Calculations on CsCaIBr2 [I4/mcm] with r2SCAN0 yield a calculated minimum direct energy gap of 6.56 eV, a volumetric mass density of 3.87 g/cm3 and a signed distance to the hull of all other phases (positive above) of 8 meV per atom.
Calculations on hexagonal FeMnP with r2SCAN yield a calculated band gap of 0.0 eV.
With r2SCAN, we obtain for Al4Y3LaO12 [Pm] a volumetric mass density of 5.64 g/cm3, a signed distance to the hull of all other phases (positive above) of 19 meV per atom and an energy of cohesion of 6.85 eV per atom.
With HSE06, we obtain for RbBaZrNbO6 [F-43m] a calculated band gap of 3.7 eV.
With r2SCAN+rVV10, we obtain for HfPt3Ag2Se6 [P-3m1] a G-modulus of 24 GPa and an elastic modulus of 64 GPa.
Calculations on a La3PbSb4Se4S8(001) slab [P1] with r2SCAN yield a r2SCAN E_ads(H2O, molecular) of -0.92 eV.
Calculations on Ba2Si2Te [I-42d] with r2SCAN yield a volume of 40 A^3/atom.
Calculations on calcium indate [Fd-3m] with HSE06 yield a volume of 14 A^3/atom.